Task: estimate the RS-DDH result for a neutral Cu vacancy in BaSrCu2S2F2 (P4mm) (32-atom cell) (remark: doubtful).
Answer: net spin moment of the cell 0.000 μB and largest spin moment on one atom 0.000 μB

Task: estimate the DFT (r2SCAN) result for Ni at the Bi position (NiBi) in bismuth orthosilicate (I-43d) (1 of 8 replaced) (remark: doubtful: the run may have ended in a false, metastable or unconverged electronic or spin state).
Answer: net spin moment of the cell 3 μB

Task: estimate the r²SCAN+rVV10 result for Ta at the Bi position (TaBi) in α-dibismuth triselenide (1 of 14 replaced) (remark: doubtful: the moment doesn't fit the electron count, so bands are partly filled on this k-mesh).
Answer: net spin moment of the cell 1.5 μB and largest spin moment on one atom 0.782 μB

Task: estimate the PBEsol+U result for a neutral Ca antisite on the Co site (CaCo) in škáchaite (CaCoC2O6) (supercell size: 40 atoms).
Answer: net spin moment of the cell 9 μB and largest spin moment on one atom 2.735 μB

Task: estimate the DFT (LDA) result for a neutral Zn-on-Ga antisite in ZnGaNO (Pmc21) (32-atom cell) (remark: doubtful).
Answer: net spin moment of the cell 0.351 μB and largest spin moment on one atom 0.048 μB

Task: estimate the DFT (r2SCAN) result for a neutral missing H atom (VH) in Rb2KCoH6 (Fm-3m) (supercell size: 40 atoms).
Answer: net spin moment of the cell 1 μB and largest spin moment on one atom 0.639 μB

Q: What does DFT (r2SCAN) give for Cr at the Al position (CrAl) in chalcopyrite copper aluminium ditelluride (1 of 8 replaced)?
A: The net spin moment of the cell is 2.999 μB and the largest spin moment on one atom is 3.674 μB.

Task: estimate the DFT (r2SCAN) result for As substituting for Si in Al2SiO5 (Pnnm) (1 in 4).
Answer: net spin moment of the cell 1 μB and largest spin moment on one atom 0.191 μB

Q: What does DFT (r2SCAN) give for Ba at the La position (BaLa) in double perovskite MgLa2GeO6 (1 of 6 replaced)?
A: The net spin moment of the cell is 1 μB and the largest spin moment on one atom is 0.176 μB.

Task: estimate the r²SCAN+rVV10 result for a neutral missing Mo atom (Va(Mo)) in VMoF6 (R-3) (supercell size: 32 atoms).
Answer: net spin moment of the cell 14 μB and largest spin moment on one atom 1.886 μB

Task: estimate the WC result for Cr at the Co position (CrCo) in CoPtF6 (R-3) (1 of 4 replaced).
Answer: net spin moment of the cell 11 μB and largest spin moment on one atom 2.654 μB

Q: What does LMBJ give for Sn substituting for Bi in NaBiZr2O6 (R3) (1 in 4)?
A: The net spin moment of the cell is 1 μB and the largest spin moment on one atom is 0.458 μB.

Q: What does DFT-PBEsol give for Al at the Ge position (AlGe) in Na2In2GeSe6 (Cc) (1 of 4 replaced)?
A: The net spin moment of the cell is 1 μB and the largest spin moment on one atom is 0.206 μB.

Q: What does DFT (r2SCAN) give for Fe at the Mn position (FeMn) in MnCr2SnO6 (R3) (1 of 4 replaced)?
A: The net spin moment of the cell is 5 μB and the largest spin moment on one atom is 4.262 μB.

Task: estimate the r²SCAN+rVV10 result for a neutral Pb antisite on the Se site (PbSe) (site 1 of 3) in Pb4Cd2Se5Te (P-3m1) (supercell size: 36 atoms) (remark: doubtful).
Answer: net spin moment of the cell 0.250 μB and largest spin moment on one atom 0.045 μB

Q: What does DFT (r2SCAN) give for In at the Si position (InSi) in strontium oxyorthosilicate (P4/ncc) (1 of 4 replaced)?
A: The net spin moment of the cell is 1 μB and the largest spin moment on one atom is 0.258 μB.

Task: estimate the r²SCAN+rVV10 result for Cd at the In position (CdIn) (site 3 of 5) in In5Ga3Se5S3 (Cm) (with 10% cadmium) (remark: doubtful: the moment doesn't fit the electron count, so bands are partly filled on this k-mesh).
Answer: net spin moment of the cell 0.577 μB and largest spin moment on one atom 0.037 μB

Task: estimate the DFT (LDA) result for a neutral missing Rb atom (VRb) in Rb2SeCl6 (Fm-3m) (supercell size: 36 atoms).
Answer: net spin moment of the cell 0.980 μB and largest spin moment on one atom 0.040 μB

Q: What does r²SCAN+D3(BJ)-ATM give for P at the S position (PS) (site 1 of 3) in LiBa2AlS4 (P21/m) (1 of 16 replaced)?
A: The net spin moment of the cell is 1 μB and the largest spin moment on one atom is 0.437 μB.

Task: estimate the DFT-PBEsol result for Ga at the W position (GaW) in Ba3W2O9 (R-3c) (1 of 4 replaced).
Answer: net spin moment of the cell 3 μB and largest spin moment on one atom 0.484 μB

Q: What does hybrid DFT (HSE06) give for Na at the Zn position (NaZn) in 2H-zinc monosulfide (1 of 18 replaced) (remark: doubtful)?
A: The net spin moment of the cell is 0.250 μB and the largest spin moment on one atom is 0.029 μB.

Task: estimate the DFT-PBEsol result for Te at the I position (TeI) (6-fold site) in AgHgSI (Pmma) (1 of 8 replaced).
Answer: net spin moment of the cell 0.998 μB and largest spin moment on one atom 0.218 μB

Q: What does r²SCAN+rVV10 give for Li at the vanadium position (Li(V)) (site 1 of 3) in pentavanadium octasulfide (C2/m) (1 of 10 replaced)?
A: The net spin moment of the cell is 14 μB and the largest spin moment on one atom is 1.907 μB.

Task: estimate the vdW-DF-cx result for Pt substituting for Ag in AgP3O8 (C2/m) (1 in 4).
Answer: net spin moment of the cell 1 μB and largest spin moment on one atom 0.796 μB

Task: estimate the hybrid DFT (HSE06) result for H at the N position (HN) in chromium(III) nitride (I4/mmm) (1 of 16 replaced).
Answer: net spin moment of the cell 0.152 μB and largest spin moment on one atom 2.921 μB

Task: estimate the r²SCAN+rVV10 result for Ga substituting for Zn in BeZn3Se4 (P-43m) (1 in 12).
Answer: net spin moment of the cell 0.926 μB and largest spin moment on one atom 0.246 μB

Task: estimate the GAM result for P substituting for S in KScS2 (R-3m) (1 in 14).
Answer: net spin moment of the cell 0.999 μB and largest spin moment on one atom 0.305 μB

Q: What does DFT (r2SCAN) give for a neutral La antisite on the Fe site (LaFe) (7-fold site) in LaFe3Ge2 (P63/mmc) (supercell size: 36 atoms) (remark: doubtful)?
A: The net spin moment of the cell is 39.39 μB.

Q: What does r²SCAN+D3(BJ)-ATM give for Mg substituting for Si in orthorhombic BeSiN2 (Pna21) (1 in 16)?
A: The net spin moment of the cell is 2 μB and the largest spin moment on one atom is 0.413 μB.

Task: estimate the HSE03 result for a neutral missing Se atom (Va(Se)) (site 5 of 8) in WMo2VSe8 (P3m1) (supercell size: 36 atoms).
Answer: net spin moment of the cell 3.069 μB and largest spin moment on one atom 1.249 μB

Task: estimate the DFT-PBEsol result for a neutral H interstitial (H(i)) in NaSrVF6 (P312) (supercell size: 27 atoms).
Answer: net spin moment of the cell 7 μB and largest spin moment on one atom 1.992 μB

Q: What does DFT (r2SCAN) give for a neutral missing P atom (VP) (4-fold site) in SrMg5P4 (P-3m1) (supercell size: 40 atoms) (remark: doubtful: the k-mesh, or the interpolation on it, may be too coarse)?
A: The net spin moment of the cell is 0.999 μB and the largest spin moment on one atom is 0.049 μB.